Calculated properties

Compound, Space group, Theory, Remark, Result
Nb2Rh, "Fmmm, #69", PBEsol, without LO-TO splitting, highest-frequency Γ mode without LO–TO splitting 216 cm^-1
KAt, "P6_3/mmc, #194", r²SCAN, -, ΔH_f -1.66 eV atom⁻¹